Calculated properties

* U2OsC2 [I4/mmm], (001)-plane biaxial strain: +2.4%: r2SCAN (remark: doubtful) spin polarisation near the Fermi level 59.79 %, energy relative to the unstrained cell 19.41 meV/atom, mean in-plane stress, positive in tension 7.676 GPa
* Nb2MoVS8 [Pmm2]: r2SCAN+D3(BJ)-ATM (remark: doubtful) spin polarisation near the Fermi level -23.15 %
* Ba2CoZnSe6 [Fm-3m]: PBEsol spin polarisation near the Fermi level -32.46 %, largest spin moment on one atom 0.785 μB
* TaNi7 [Fm-3m], -1.5% uniaxial deformation along [110]: r2SCAN (remark: doubtful) spin polarisation near the Fermi level -76.71 %, largest spin moment on one atom 0.985 μB, energy relative to the unstrained cell 2.252 meV/atom, uniaxial stress, positive in tension -4.211 GPa
* Rb2VBr5 [I4mm], -1.6% uniaxial deformation along [001]: r2SCAN spin polarisation near the Fermi level 100 %, largest spin moment on one atom 1.968 μB, energy relative to the unstrained cell 0.276 meV/atom, uniaxial stress, positive in tension -0.135 GPa
* Ca6CrSO7 [F-43m]: MS-PBEl spin polarisation near the Fermi level 99.94 %, largest spin moment on one atom 2.115 μB
* RbTiBr3 [P6_3/mmc], (11-20)-plane biaxial strain: -2.4%: r2SCAN (remark: doubtful) spin polarisation near the Fermi level 78.04 %
* Hf3FeIr2 [P4/mmm], +1.2% biaxial strain in the (001) plane: r2SCAN spin polarisation near the Fermi level 15.24 %, largest spin moment on one atom 1.718 μB, energy relative to the unstrained cell 4.892 meV/atom, mean in-plane stress, positive in tension 3.225 GPa
* RuNi2Cu5 [C2/m]: SCAN spin polarisation near the Fermi level -23.79 %, largest spin moment on one atom 1.514 μB
* HfZrVS6 [P312]: r2SCAN+D3(BJ) spin polarisation near the Fermi level 98.12 %, largest spin moment on one atom 1.220 μB
* Ti2WPt3 [P3m1], under 9 GPa pressure: PBEsol spin polarisation near the Fermi level -0.50 %, largest spin moment on one atom 0.176 μB
* CoNiCl6 [R3m]: r2SCAN+rVV10 spin polarisation near the Fermi level 62.63 %, largest spin moment on one atom 1.048 μB
* RbPrSe2 [R-3m], under 2 GPa pressure: r2SCAN spin polarisation near the Fermi level 100 %
* Mo4GaTe4Se4 [F-43m]: PBEsol (remark: doubtful: the smearing may have much effect on the result) spin polarisation near the Fermi level -5.57 %, largest spin moment on one atom 0.140 μB
* VSn2S3Te2Se [Cm]: MS0 spin polarisation near the Fermi level 22.80 %, largest spin moment on one atom 1.520 μB
* BaIrGeO6 [P312], (0001)-plane biaxial strain: +2%: r2SCAN spin polarisation near the Fermi level 76.54 %, largest spin moment on one atom 1.521 μB, mean in-plane stress, positive in tension 5.023 GPa
* DyCu2Sn2 [I4/mmm]: PBEsol spin polarisation near the Fermi level -82.51 %, largest spin moment on one atom 4.528 μB
* HfVPt2Se8 [P2/m], opposite spins on successive (010) layers: r2SCAN+D3(BJ) spin polarisation near the Fermi level 2.93 %
* TiScBr6 [R-3], on the lattice of TiGaBr6: r2SCAN+D3(BJ) spin polarisation near the Fermi level 100 %, largest spin moment on one atom 0.917 μB
* SmAgPb [P6_3mc]: TM spin polarisation near the Fermi level 81.84 %, largest spin moment on one atom 5.368 μB
* MoRu4Ge3 [I4/mmm]: SCAN (remark: doubtful) spin polarisation near the Fermi level 62.49 %
* TiCuAgF8 [P3m1], under 8 GPa pressure: BEEF-vdW spin polarisation near the Fermi level -20.43 %
* EuSe2 [I4/mmm]: PBEsol spin polarisation near the Fermi level 91.27 %, largest spin moment on one atom 6.335 μB, energy relative to the P4/nmm structure 14.65 meV/atom
* Eu3Bi2 [R-3c]: PBEsol spin polarisation near the Fermi level 99.82 %, shear modulus (Hill average) 4.55 GPa, Young's modulus (Hill average) 12.84 GPa, elastic constant C11 41.76 GPa, elastic constant C12 28.84 GPa, elastic constant C13 21.22 GPa
* DyCuNiGe2 [I-4m2]: PBEsol spin polarisation near the Fermi level -76.36 %, largest spin moment on one atom 4.644 μB
* Mn6NiBi2 [P-62m], (10-10)-plane biaxial strain: -3%: HSE03 (remark: doubtful) spin polarisation near the Fermi level 9.45 %
* Nb2ReS4Se2 [P3m1]: r2SCAN+D3(BJ) (remark: doubtful: a missing or small moment may come from starting with too little spin, or none) spin polarisation near the Fermi level 14.62 %
* VNi7 [P-6m2], in the HfNi7 lattice: PBEsol (remark: doubtful) spin polarisation near the Fermi level -22.26 %
* Ca2FeN2 [C2/m]: PBEsol (remark: not the ground state) spin polarisation near the Fermi level 4.35 %, shear modulus (Hill average) 46.80 GPa, Young's modulus (Hill average) 119.0 GPa, largest spin moment on one atom 1.448 μB, Poisson's ratio (Hill average) 0.271, longitudinal speed of sound in a polycrystal 6.352 km/s
* HfPtVS6 [P312]: v2-sregTM spin polarisation near the Fermi level 90.00 %, largest spin moment on one atom 1.119 μB
* PrRhNiSnSb [P4/nmm]: PBEsol spin polarisation near the Fermi level 72.76 %, largest spin moment on one atom 1.990 μB
* ErZrBi [P4/nmm]: r2SCAN spin polarisation near the Fermi level -68.69 %, largest spin moment on one atom 2.513 μB